Compound  Symmetry  System  Functional  Remark  Free-to-bound emission linewidth at 0 K (hole capture in charge state +2) [eV]
monoclinic HfO$_{2}$  No. 14  B interstitial, overall spin moment 0 μB when the defect charge is +3, 1 μB when it is +2, metastable arrangement when it is +2  DD-r2SCAN  one charge is never the lowest (negative U); the host also self-traps holes; such values missed their lab check  0.55